formula	symmetry	system	functional	distance from the F atom to its nearest neighbour, Zn (charge +1) [Å]	displacement of the F atom from the lattice site (charge +1) [Å]	distance from the F atom to its nearest neighbour, Zn (charge -1) [Å]	displacement of the F atom from the lattice site (charge -1) [Å]
Zn4SeS3	P-43m, cubic	F substituting for Se, an ordered alloy	r2SCAN	2.07	0.44	1.97	1.09